Calculated properties

r²SCAN gives trigonal Li₃Nd₂LuSe₄S₂ (P3̄m1) a theoretical density of 5.18 g/cm3.
r²SCAN predicts that orthorhombic Ni₂Pd₄As₃ (Amm2) has a total magnetic moment per atom of 0.00 μ_B/atom.